Calculated properties

r²SCAN gives a free-standing 3.02 nm thick (111) film of ScAl (space group Pm-3m) (31 atomic layers, both faces Al-terminated) an electronic density of states at the Fermi energy, N(EF) of 0.396 states/(eV atom). RPBE gives a single Co adatom on bare TaC(100) (remark: the same calculation in r2SCAN+rVV10 missed its lab check on barriers; functionals disagree on its spin) an activation energy for adatom hopping along the easiest direction of 0.135 eV. rev-vdW-DF2 predicts that Al(CH3CH(CH2)CH3)3 adsorbed on Al/Sc-terminated Al3Sc(111) precovered with 2.5 CH3CH(CH2)CH3 per nm² (2.03 nm² cell) has an adsorbate net charge from Bader charge analysis of -0.39 e, a Δφ on adsorption of -0.14 eV and a highest harmonic wavenumber of the adsorbate of 3019 cm-1. RPBE on r2SCAN geometries predicts that Ni migration by the vacancy mechanism in Ta2AlC (space group P63/mmc) (on Al's site, paired with a vacancy of Al) (remark: not checked against measurements; a lower path may be missing; activation energies built on it missed their lab check) has an activation energy for migration within the (001) plane of 0.65 eV and a maximum saddle-point energy of the dopant-moving jumps, with the lowest dopant–vacancy pair as zero of 0.62 eV. binary-encounter-Bethe (BEB) theory on G0W0 levels//ωB97X-D3(BJ) gives gaseous TiF2(OH)2 (name: difluorodihydroxotitanium) (remark: not checked against measurements) a σ_max (total electron-impact ionization) of 9.65 Å² and an electron energy at the ionization cross section maximum of 104 eV. HSE06 gives an Al vacancy near the interface of SiO₂ on the polar faces of Al₀.₂₅Ga₀.₇₅N (3.9 Å into the Al0.25Ga0.75N from interface 2, the N face, (000-1), of Al0.25Ga0.75N against SiO2, at a site bonded to 4 N, Fermi level at the VBM of Al0.25Ga0.75N, against fcc Al) (remark: one site in one model; a hybrid's energy for a metal is a doubtful reference; not checked against measurements) an E_form(q = 0) of 9.55 eV and an E_form(q = -1) of 11.27 eV. HSE06 predicts that vanadium (V, which isn't a vacancy) on La's site in hexagonal La2O3 (space group P-3m1) (net spin 0 μB at charge +2 and 1 μB at charge +1) (remark: such values missed their lab check) has an E(q = +2, Req of q = +1) − E(q = +2, Req of q = +2) of 1.39 eV, a Huang-Rhys parameter for charge state +2, from the relaxed geometry of charge state +1 of 38, an accepting-mode phonon energy ħΩ for charge state +2, along the +2/+1 configuration coordinate of 33 meV, an E(q = +1, Req of q = +2) − E(q = +1, Req of q = +1) of 1.42 eV, a Huang-Rhys parameter for charge state +1, from the relaxed geometry of charge state +2 of 39 and an accepting-mode phonon energy ħΩ for charge state +1, along the +2/+1 configuration coordinate of 32 meV. r²SCAN gives chlorine hopping between interstitial positions in hafnium diboride (HfB₂) (space group P6/mmm, no. 191) (highest saddle point along the three-dimensional migration path, Cl with 2 B in its first coordination shell) (remark: rough, from a coarse k-mesh) a relaxation volume of 24.0 Å3. HSE06 on r2SCAN geometries gives an O atom (bonded to 1 In and 3 Zn; 3.75 Å from the defect) at an O vacancy holding one H (charge +1; as H on metal; the missing O was bonded to 1 In and 3 Zn; nearest metals Zn at 2.0 Å, In at 2.2 Å, Zn at 2.3 Å, In at 3.0 Å and Zn at 3.1 Å) in amorphous In-Zn-O with In:Zn = 1:1 (remark: such values missed their lab check; a learned potential made the glass; includes a lasting rearrangement of the glass) a nuclear quadrupole coupling constant C_Q of ¹⁷O of 2.10 MHz. r²SCAN predicts that Se substituting for N at an a-type threading edge dislocation (TED) in gallium mononitride (GaN) (space group P6₃mc, no. 186) (Burgers vector 1/3⟨11-20⟩, line along [0001], glide plane (1-100), core structure: 5/7 ring, one defect per 10.4 Å of line) has a distance between selenium and its closest atom in the bulk, charge +1 of 2.32 Å and a Lowdin charge of Se, bulk defect in charge state +1 of 0.02 e. TASK predicts that P on Si's site with added H near the interface of HfO2 on Si(001) (0.4 Å into the Si from interface 1, the upper (001) face of Si against HfO2) (remark: one site in one model; shallow levels aren't counted; includes a wider rearrangement of the stack) has a stable charge state at the Si VBM of 0.00 e and a most stable charge state for a Fermi level at the Si conduction-band edge of -2 e. optB88-vdW//rev-vdW-DF2 predicts that the formation of Hhfac* and NH₂* from hfac* and NH₃* on Ir(100) (Hhfac: hexafluoroacetylacetone (enol), hfac: hexafluoroacetylacetonate) (remark: the same calculation in rev-vdW-DF2 missed its lab check; a lower minimum lies just before the saddle) has a ΔE‡ from the separately adsorbed reactants of 0.90 eV. r²SCAN gives an O atom (neighbours Ga at 1.84 Å (which has 4 O), Ga at 1.87 Å (4 O), Zn at 1.93 Å (4 O)) in amorphous Ga-Zn oxide (Ga:Zn = 2:1) (defect-free, quenched sample 5) (remark: not checked against measurements; a learned potential made the glass) an O 1s binding energy shift without final-state effects, relative to the O average in the defect-free film of 0.14 eV. r2SCAN+rVV10 predicts that a surface O atom (bonded to 3 Al; accepting an H bond from O; 2.4 Å below the adsorbate-free surface's top heavy atom) beside intact adsorbed pyridine on hydroxylated α-Al₂O₃(0001) surface with 5.1 terminal and 5.1 bridging OH groups per nm² (adsorption density 0.73 nm⁻²) (remark: a bond of the surface opens) has a min. O-Al bond distance of 1.77 Å, a largest bonded O–Al distance of 1.91 Å and a r(H···A) as hydrogen-bond acceptor from O–H of 1.53 Å. PBEsol predicts that the band of the torsion of OH bonded to Mo (the lower in wavenumber of 2 such; one mode per cell) at the reacting site after the step O-MoCl3(OH)* + H2O → O-MoCl2(OH)2* + HCl (earlier: MoCl5 binds at O-H and loses Cl as HCl, then H2O replaces the grafted group's Cl with OH, releasing HCl) on (101) surface of α-cristobalite SiO₂ with 4.9 Q³ silanols/nm² (cell area 1.6 nm²) (remark: not checked against measurements; the product may have lower forms) has an infrared intensity per cell for polarization perpendicular to the surface of 45 km/mol. LDA gives perovskite KTaO3 ((111) film at +2% biaxial strain, space group Cm, pseudocubic axes a ≤ b ≤ c) (remark: not checked against measurements) a lattice parameter a of 3.989 Å, a b-axis length of 3.989 Å, a c-axis length of 3.989 Å, a volume per formula unit of 63.41 Å3, a ⟨B–X–B⟩ angle (B = octahedral cation, X = bridging anion) of 179.3 ° and a largest absolute difference between a cell angle and 90° of 1.4 °. rev-vdW-DF2 predicts that the reaction CoCp(CO)2* → CoCp(CO)* + CO* on Co/Si-terminated CoSi(100) precovered with 15.4 H per nm² (surface cell area 1.56 nm²) (remark: the barrier may be too high, as the path starts above the reactants' lowest state) has a Co-C bond length in the transition state (breaking bond) of 2.46 Å, a magnitude of the imaginary frequency at the transition state in the rigid-slab approximation of 44 cm-1, a transition-state net Bader charge of the adsorbate of -0.47 e and a ZPVE correction to the forward barrier height of -0.07 eV. r2SCAN+rVV10//rev-vdW-DF2 gives the bond-breaking step Si₂H₆* → SiH₃SiH₂* + H* on chlorine-precovered ruthenium (0001), 5.9 Cl nm⁻² (surface cell area 1.02 nm²) (remark: the same calculation in rev-vdW-DF2 missed its lab check on clean surfaces' barriers) an energy of the activated complex relative to the reactant in the gas phase of -3.10 eV. HSE06 on r2SCAN geometries gives a Zn atom (bonded to 4 O; to 5 O without the defect; 2.28 Å from the defect) at an O vacancy (charge +2; the missing O was bonded to 1 In and 3 Zn; nearest metals Zn at 2.3 Å, In at 2.3 Å, Zn at 2.6 Å, Zn at 2.7 Å and Zn at 2.7 Å) in amorphous In-Zn oxide (In:Zn = 1:3) (remark: such values missed their lab check; a learned potential made the glass) a QCC C_Q for Zn-67 of 15.7 MHz. r²SCAN predicts that SnO₂ (P42/mnm) doped on the Sn site at an atomic ratio As/(As + Sn) = 2.08% (5.7×10²⁰ cm⁻³) (neutral dopants arranged periodically, cell fixed to the undoped r2SCAN cell) (remark: not checked against measurements) has a shift of the Fermi level relative to the conduction band edge due to spin-orbit coupling (rigid-band undoped host, same electron count) of -0.001 eV. r2SCAN+rVV10 predicts that wurtzite ZnO with 16.7% Mn on the cation sublattice (σ = 0, Zn₄₀Mn₈O₄₈ SQS (one configuration), lowest path found for P reversal of 48 f.u., no constraint on the path) (remark: an electronic state is unsure) has a transition-state cell volume normalized per cation site of 24.36 Å3 and a c/a ratio at the saddle point of 1.599. harmonic transition-state theory on optB88-vdW//rev-vdW-DF2 predicts that the cyclo[C(CH)CHCHCHCH](a) → CHCHCHCHCCH(a) step on a HfN(100) slab with mixed Hf–N termination (remark: the same calculation in rev-vdW-DF2 missed its lab check on barriers) has a log10(k1/s⁻¹), forward step, T = 200 °C of -0.7, a log10(k1/s⁻¹), forward step, T = 300 °C of 1.8, a log10(k1/s⁻¹), forward step, T = 400 °C of 3.6 and a log10 kr (s⁻¹) for the reverse reaction at 300 °C of 6.3. CCSD(T)//ωB97X-D3(BJ) gives bond scission in a free Fe(CO)₃(PH₃) molecule to form Fe(CO)₃ and PH₃ (remark: not checked against measurements; some of this molecule's thresholds have a large triples correction; a ground state's spin is unsure; spin-contaminated) a bond dissociation energy (BDE) at 0 K of 1.38 eV. LAK on r2SCAN geometries gives an O atom (bonded to 2 In and 2 Zn; 3.88 Å from the defect) at interstitial H (charge -1; as a hydroxyl; nearest metals Zn at 2.5 Å, In at 2.6 Å, In at 2.6 Å, In at 2.7 Å and In at 3.1 Å) in amorphous In-Zn oxide (In:Zn = 5:1) (remark: such values missed their lab check; a learned potential made the glass; it may ionize in a larger cell; metals trap two of the electrons, and in HSE06 such forms are almost never as stable as charge +1; includes a lasting rearrangement of the glass) a nuclear quadrupole coupling constant C_Q of ¹⁷O of 3.41 MHz.